Crystal	Space group	System	Functional	Remark	Result
Zr4N5	I4/m, no. 87	+0.8% biaxial strain parallel to (001)	r²SCAN	-	DOS within ~0.2 eV of EF 0.200 states/eV per atom; strain energy Es 1.354 meV atom⁻¹; mean in-plane stress σ∥ (positive = tensile) 2.131 GPa
BaZrPd2Sb2	P-3m1, no. 164	-3% biaxial strain parallel to (0001)	HSE	-	DOS within ~0.2 eV of EF 0.330 states/eV per atom
Ir2PtNi	Cmcm, no. 63	-	GGA-PBEsol	doubtful: the average over energy may be far from the value at the Fermi level itself, and can even change the other way	DOS within ~0.2 eV of EF 1.370 states/eV per atom
BaSrMg2Si2	P4mm, no. 99	-	GGA-PBEsol	-	DOS within ~0.2 eV of EF 0.100 states/eV per atom
MnTiVO4	Cm, no. 8	-	GGA-PBEsol	doubtful: the average over energy may be far from the value at the Fermi level itself, and can even change the other way	DOS within ~0.2 eV of EF 0.378 states/eV per atom
Mo2Au	I4/mmm, no. 139	pressure: 20 GPa	HSEsol	-	DOS within ~0.2 eV of EF 0.483 states/eV per atom; average vF 7.251 10⁵ m/s
WC	P63/mmc	on the lattice of WN	GGA-PBEsol	-	DOS within ~0.2 eV of EF 0.276 states/eV per atom
ScMnGe	I4/mmm, no. 139	-	PBEsol+SOC	-	DOS within ~0.2 eV of EF 1.165 states/eV per atom; largest single-site spin moment (m_max) 2.799 μ_B; maximum absolute local orbital moment 0.019 μ_B
Pd3AuSn6	R-3m	-	OFR2	-	DOS within ~0.2 eV of EF 0.334 states/eV per atom
Ti2Ni4CdGa	P4/mmm, no. 123	-	AM05	-	DOS within ~0.2 eV of EF 0.995 states/eV per atom
Pb2Hg3SeTe4	Immm	-	r²SCAN	-	DOS within ~0.2 eV of EF 0.346 states/eV per atom
TaCo6Cu	P4/mmm, no. 123	uniaxial strain ∥ [001]: +2%	GGA-PBEsol	-	DOS within ~0.2 eV of EF 1.063 states/eV per atom; spin polarisation in the vicinity of the Fermi level -82.45 %; largest single-site spin moment (m_max) 1.690 μ_B; strain energy Es 2.552 meV atom⁻¹; axial stress under uniaxial loading (tensile positive) 3.694 GPa
Ir4MgZnTi2	I4/mmm, no. 139	-	HSE	-	DOS within ~0.2 eV of EF 0.061 states/eV per atom
NbMoSi2C4	P3m1, no. 156	-	r2SCAN+SOC	-	DOS within ~0.2 eV of EF 0.442 states/eV per atom
Rh3Te2	R32	-	mBEEF	-	DOS within ~0.2 eV of EF 0.568 states/eV per atom
Sn3Se4	C2/m, no. 12	pressure: 4.5 GPa	optB88-vdW	-	DOS within ~0.2 eV of EF 0.343 states/eV per atom
CoNi2Si3	P4/mmm, no. 123	-	DFT-LDA	-	DOS within ~0.2 eV of EF 0.434 states/eV per atom
RuPt4NiSi4	Amm2, no. 38	-	GGA-PBEsol	-	DOS within ~0.2 eV of EF 0.471 states/eV per atom
body-centered cubic molybdenum	-	uniaxial strain ∥ [001]: +2.4%	WC	-	DOS within ~0.2 eV of EF 0.640 states/eV per atom; average vF 7.721 10⁵ m/s
MoFe2Ni5	I4/mmm, no. 139	-	rev-vdW-DF2	doubtful	DOS within ~0.2 eV of EF 1.055 states/eV per atom; spin polarisation in the vicinity of the Fermi level -53.80 %; largest single-site spin moment (m_max) 2.175 μ_B
A15 V3Si	Pm-3n	+1.5% uniaxial strain along [111], other dimensions held	optB86b-vdW	-	DOS within ~0.2 eV of EF 1.550 states/eV per atom
TiNb4Mo5	P4/mmm, no. 123	-	DFT-LDA	doubtful	DOS within ~0.2 eV of EF 0.851 states/eV per atom
CaMn2NP	Cmcm, no. 63	-	WC	-	DOS within ~0.2 eV of EF 0.619 states/eV per atom; spin polarisation in the vicinity of the Fermi level -21.59 %; largest single-site spin moment (m_max) 0.877 μ_B
La4CoBiSb	Amm2	-	r2SCAN+rVV10	-	DOS within ~0.2 eV of EF 0.658 states/eV per atom